We ran HSE12s on the (11-20) surface of BaSrPtGe (R3m) (4.4 Å film) (remark: doubtful) and found that its density of states N(E) averaged over approximately E_F ± 0.2 eV is 0.831 states/eV per atom.
We ran PBEsol on a (111)-oriented slab of vanadium (thickness ~8 Å, Ta replacing the outermost V atoms) and found that its average nearest-neighbour interatomic distance is 2.489 Å, its vertical height h between the lowest and highest atoms is 6.668 Å and its minimum distance d_min from a substitution site to any atom in the rest of the slab is 2.518 Å.